Simulation summary

1. amorphous SiO2 with 4.1 OH per nm², reaction RuCpEt(CO)2 → Ru(C5H5)Et(CO)* + CO (RuCpEt(CO)2 = dicarbonyl(cyclopentadienyl)(ethyl)ruthenium) at a full inhibitor layer of acetic acid (bound by AcOH + OH* → C2H3O2* + H2O; 3.4 per nm²), 1.45 nm² cell: rev-vdW-DF2//r2SCAN+rVV10 (remark: not checked against measurements; an unconfirmed saddle; one patch of a glass that a learned potential made; the slab has a lower form) transition-state energy (relative to the separated reactants) 1.79 eV, activation barrier (from the adsorbed state) 2.44 eV, shift of the transition-state energy by the inhibitor (inhibited less uninhibited surface, each at its best site) 0.37 eV
2. W(110) (clean surface), MoOF4 adsorbed on a full inhibitor layer of bis(dimethylamino)dimethylsilane (bound by SiMe2(NMe2)2 → SiC4H12N* + C2H6N*; 1.3 per nm²), A = 1.48 nm², P = 10 Pa: transition-state theory on optB88-vdW//r2SCAN+rVV10 (remark: not checked against measurements; with estimated vibrations) log10 of the equilibrium fractional coverage by the intact molecule, ignoring reactions (400 °C) -3.8
3. Ru(0001) (clean surface), reaction [C4H9S]* + TaCl5 → Cl* + [C4H9S]TaCl4 at a full inhibitor layer of butanethiol (bound by BuSH → C4H9S* + ½ H2; 5.7 per nm²), A = 1.57 nm², P = 10 Pa: transition-state theory on rev-vdW-DF2//r2SCAN+rVV10 (remark: not checked against measurements; from a constrained structure, not a true saddle; the top may be a constrained point on the way into the layer; with estimated vibrations) Arrhenius activation energy of the reaction from the adsorbed state (400 °C) 2.43 eV, log10 of the rate constant of the reaction from the adsorbed state in s⁻¹ (400 °C) -6.3, log10 of the reaction probability per collision (400 °C) -19.7
4. amorphous HfO₂ with 6.7 OH/nm², HfCl4 adsorbed on a full inhibitor layer of HCOOH (bound by HCOOH + OH* → CHO2* + H2O; 6.7 per nm²), slab cell with a surface area of 1.19 nm²: transition-state theory on HSE06-D3(BJ)//r2SCAN+rVV10 (remark: not checked against measurements; one patch of a glass that a learned potential made; with estimated vibrations) Arrhenius activation energy of molecular desorption (250 °C) 1.23 eV, log10 of the rate constant of molecular desorption in s⁻¹ (150 °C) 4.0, log10 of the rate constant of molecular desorption in s⁻¹ (250 °C) 6.8, log10 of the rate constant of molecular desorption in s⁻¹ (350 °C) 8.7
5. bare TiN(100), reaction [C4H9S]* + Y(MeCp)3 → MeCp* + [C4H9S]Y(MeCp)2 (Y(MeCp)3 = tris(methylcyclopentadienyl)yttrium) at a full inhibitor layer of butanethiol (bound by BuSH → C4H9S* + ½ H2; 5.6 per nm²), 1.78 nm² cell, gas at 10 Pa: transition-state theory on rev-vdW-DF2//r2SCAN+rVV10 (remark: not checked against measurements; an inhibitor lifts off the surface, over an unknown barrier; from a constrained structure, not a true saddle; the reference layer relaxed to a lower form; with estimated vibrations) log10 of the reaction probability per collision (250 °C) -51.2
6. Si(100)-2×1 fully covered by H–Si–Si–NH₂ dimers with the same orientation along the row, reaction Si-H* + MoCl5 → Si-Cl* + MoHCl4 at a full inhibitor layer of butanethiol (bound by BuSH + NH2* → C4H9S* + NH3; 3.4 per nm²), A = 1.18 nm², P = 10 Pa: transition-state theory on HSE06-D3(BJ)//r2SCAN+rVV10 (remark: not checked against measurements; from a constrained structure, not a true saddle; its electronic state is in doubt; the true top may be higher; with estimated vibrations) log10 of the net rate per site in s⁻¹, ignoring competing reactions (250 °C) -0.7, log10 of the net rate per site in s⁻¹, ignoring competing reactions (400 °C) -1.0, log10 of the net rate per site in s⁻¹, ignoring competing reactions (550 °C) -1.2
7. hydroxylated monoclinic ZrO2(-111), with 4.5 bridging OH per nm², reaction O-H* + Ru(C6H6)(chd) → O-Ru(chd)(C6H6·H)* (Ru(C6H6)(chd) = (benzene)(1,3-cyclohexadiene)ruthenium), 1.33 nm² cell, gas at 10 Pa: transition-state theory on r2SCAN+rVV10 (remark: this method missed its lab check on sticking probabilities; a higher saddle may lie on the way; a lower path may exist; with estimated vibrations) log10 of the prefactor of the reaction from the adsorbed state in s⁻¹ (250 °C) 12.1, log10 of the rate constant of the reaction from the adsorbed state in s⁻¹ (250 °C) -9.3
8. Cu(111) (clean surface), reaction HfCp2Me2 → HfC11H13* + CH3* (HfCp2Me2 = bis(cyclopentadienyl)dimethylhafnium) at a full inhibitor layer of pyridine (bound by pyridine → C5H4N* + ½ H2; 4.7 per nm²), A = 1.48 nm², P = 10 Pa: transition-state theory on r2SCAN+rVV10 (remark: not checked against measurements; a structure isn't fully relaxed; a surface atom is drawn up, over an unknown barrier; from a constrained structure, not a true saddle; the final products' energy is unknown; the inhibitors move aside, over an unknown barrier; with estimated vibrations) log10 of the net rate per site in s⁻¹, ignoring competing reactions (150 °C) -56.9, log10 of the net rate per site in s⁻¹, ignoring competing reactions (250 °C) -46.4, log10 of the net rate per site in s⁻¹, ignoring competing reactions (350 °C) -39.2
9. amorphous MoO3 with 4.1 OH per nm² (a model of molybdenum's native oxide), reaction [C5H4N]H* + MoCl5 → [C5H4N]MoCl4* + HCl at a full inhibitor layer of pyridine (bound by pyridine → C5H4N* + H*; 2.0 per nm²), 1.46 nm² cell: r2SCAN+rVV10 (remark: not checked against measurements; may be too low, as electrons probably enter the slab's coarsely sampled conduction band; one patch of a glass that a learned potential made) reaction energy (from the separated reactants to the separated products) -1.74 eV
10. Rh(111) (clean surface), MoO2Cl2 adsorbed on a full inhibitor layer of aniline (bound by aniline → C6H6N* + ½ H2; 3.0 per nm²), slab cell with a surface area of 0.99 nm²: transition-state theory on optB88-vdW//r2SCAN+rVV10 (remark: not checked against measurements; its electronic state is in doubt; r2SCAN+rVV10's magnetism here may be an artefact; with estimated vibrations) Arrhenius activation energy of molecular desorption (400 °C) 0.94 eV, log10 of the rate constant of molecular desorption in s⁻¹ (250 °C) 7.9, log10 of the rate constant of molecular desorption in s⁻¹ (400 °C) 10.0, log10 of the rate constant of molecular desorption in s⁻¹ (550 °C) 11.3